First-principles data

- the reaction Ru(EtCp)(dmpd)* + O* → Ru(dmpd)* + cyclo[C(CH2CH3)(O)CHCHCHCH]* on Ru(10-15), dmpd: 2,4-dimethylpentadienyl: rev-vdW-DF2 (remark: this method puts whole depositions too far uphill) surface reaction energy ΔE, each adsorbate in its own cell -0.43 eV
- loss of one H atom from adsorbed CH2C(C)O to the Mo(111) surface, leaving CHC(C)O* and H*: rev-vdW-DF2 (remark: not checked against measurements) surface reaction energy ΔE, each adsorbate in its own cell -0.11 eV
- biaxially strained (−3.0%) clean Si(001)-(2×1), reaction Te (adatom) + Si (top layer) → Te (top layer) + Si (adatom) (an adatom's exchange into the top layer), periodic surface cell, 2.22 nm²: r2SCAN+rVV10 (remark: not checked against measurements) reaction energy, E(products) − E(reactants) 1.01 eV, ΔE_rxn, product at the best site found 0.38 eV
- otherwise H-passivated Si(001)-2×1 surface, reaction I* + H* → HI(g) (recombinative desorption) at facing atoms of two dimer rows (Si-I and Ge-H), periodic surface cell, 2.36 nm²: rev-vdW-DF2//r2SCAN+rVV10 (remark: not checked against measurements; a state with two lone dangling bonds may have a lower, spin-polarized form) ΔE_rxn (separated products) 2.93 eV
- loss of one H atom from adsorbed CH3N(C)CH2CNCH2 to the Co(0001) surface, leaving CH3N(C)CH2CNCH* and H*: rev-vdW-DF2 (remark: not checked against measurements) surface reaction energy ΔE, each adsorbate in its own cell -0.01 eV
- biaxially strained (−1.5%) clean Si(001)-(2×1), reaction C (adatom) + Si (top layer) → C (top layer) + Si (adatom) (an adatom's exchange into the top layer), periodic surface cell, 2.29 nm²: HSE06-D3(BJ)//r2SCAN+rVV10 (remark: not checked against measurements) reaction energy, E(products) − E(reactants) -0.59 eV
- α-cristobalite SiO2(101) with single silanols (one OH per surface Si) at 4.9 per nm², reaction O-H* + NiCp2 → O-Ni(C5H5)* + CpH (first ligand exchange), periodic surface cell, 1.63 nm²: rev-vdW-DF2//r2SCAN+rVV10 (remark: not checked against measurements; its electronic state is in doubt) energy of the adsorbed products relative to the separated reactants, before desorption -0.13 eV, energy cost of desorbing the gaseous product from the surface 0.70 eV
- reaction Ti(CH3)2Cp2* + H* → Ti(CH3)Cp2* + CH4* on Al-terminated Al3Ti(110): rev-vdW-DF2 (remark: this method puts whole depositions too far uphill) surface reaction energy ΔE, each adsorbate in its own cell -0.89 eV
- conversion of adsorbed Al(CH3)2 and adsorbed NiCl2 into adsorbed Al(CH3)2Cl and adsorbed NiCl on Al/Ni-terminated NiAl(110): r2SCAN+rVV10//rev-vdW-DF2 (remark: this method puts whole depositions too far uphill) surface reaction energy ΔE, each adsorbate in its own cell 0.06 eV
- amorphous WO3 with 4.1 OH per nm² (a model of tungsten's native oxide), reaction O-H* + HfCp(NMe2)3 → O-Hf(C5H5)(NMe2)2* + HNMe2 (HfCp(NMe2)3 = (cyclopentadienyl)tris(dimethylamido)hafnium), 1.46 nm² cell: rev-vdW-DF2//r2SCAN+rVV10 (remark: not checked against measurements; one patch of a glass that a learned potential made) final-state energy with products adsorbed, relative to reactants at infinite separation -2.15 eV, E(separated products) − E(separated reactants) -1.37 eV, reaction energy for desorption of the gaseous product 0.78 eV
- dissociation of adsorbed CH2NC into adsorbed CH2 and CN on Ni/Si-terminated NiSi(010) (lattice parameters b < a < c): rev-vdW-DF2 (remark: not checked against measurements) surface reaction energy ΔE, each adsorbate in its own cell -0.43 eV
- reaction RuF5* + Al* → RuF4* + AlF* on Al-terminated RuAl(100): r2SCAN+rVV10//rev-vdW-DF2 (remark: this method puts whole depositions too far uphill) surface reaction energy ΔE, each adsorbate in its own cell -1.92 eV
- the reaction SiClF2* → SiF2* + Cl* on Co/Si-terminated CoSi(100): optB88-vdW//rev-vdW-DF2 (remark: not checked against measurements) surface reaction energy ΔE, each adsorbate in its own cell 0.22 eV
- H atom transfer from adsorbed HN(CH3)2 to the Si-terminated Mo3Si(110) surface, leaving N(CH3)2*: r2SCAN+rVV10//rev-vdW-DF2 (remark: not checked against measurements) surface reaction energy ΔE, each adsorbate in its own cell 0.25 eV
- surface reaction HN(CH3)2_ads → N(CH3)2_ads + H_ads on TiN(100), N/Ti termination: RPBE//rev-vdW-DF2 (remark: not checked against measurements) surface reaction energy ΔE, each adsorbate in its own cell 0.55 eV
- Ta(NH)Br5*-to-Ta(HBr)NBr4* step on an ε-TaN(10-11) slab terminated by N atoms: RPBE//rev-vdW-DF2 (remark: this method puts whole depositions too far uphill) surface reaction energy ΔE, each adsorbate in its own cell 0.68 eV